DFT results

Task: estimate the PBEsol result for TiIrCdAl [F-43m].
Answer: ΔE<sub>f</sub> -0.4 eV atom⁻¹

Q: What does MACE-MPA-0 (machine-learned potential) give for BaMgZnGa<sub>2</sub> [I-4m2]?
A: The ΔE<sub>f</sub> is -0.3 eV atom⁻¹.

Task: estimate the r2SCAN result for GaB3PAs3 [Cm].
Answer: ΔE<sub>f</sub> -0.1 eV atom⁻¹

Task: estimate the LDA result for Pb<sub>3</sub>Zn<sub>2</sub>Te<sub>5</sub> [I-4m2] (remark: doubtful: it includes the strain energy of another functional's geometry).
Answer: ΔE<sub>f</sub> -0.1 eV atom⁻¹

Q: What does LDA give for ZrNbRuC [P6<sub>3</sub>mc]?
A: The ΔE<sub>f</sub> is -0.5 eV atom⁻¹.

Task: estimate the PET-OMAD-S (machine-learned potential) result for Sr3Ga2SnGe [Imm2].
Answer: ΔE<sub>f</sub> -0.6 eV atom⁻¹

Q: What does LAK give for LaNiZnGa<sub>2</sub> [I-4m2] (remark: doubtful: it includes the strain energy of another functional's geometry)?
A: The ΔE<sub>f</sub> is -0.5 eV atom⁻¹.

Q: What does SevenNet-0 (machine-learned potential) give for YAl<sub>2</sub>ScO<sub>6</sub> [P1]?
A: The ΔE<sub>f</sub> is -3.1 eV atom⁻¹.

Task: estimate the AM05 result for ordered ScAl<sub>0.5</sub>In<sub>0.5</sub> [Fm-3m].
Answer: ΔE<sub>f</sub> -0.4 eV atom⁻¹

Q: What does LAK give for LuWN<sub>3</sub> [Pm] (remark: doubtful: it includes the strain energy of another functional's geometry)?
A: The ΔE<sub>f</sub> is -1.1 eV atom⁻¹.

Q: What does PET-OMat-S (machine-learned potential) give for GeSn9 [R3m]?
A: The ΔE<sub>f</sub> is 0.0 eV atom⁻¹.

Task: estimate the HSE06 result for Mg<sub>2</sub>SiGeBi<sub>4</sub> [I-4].
Answer: ΔE<sub>f</sub> 0.1 eV atom⁻¹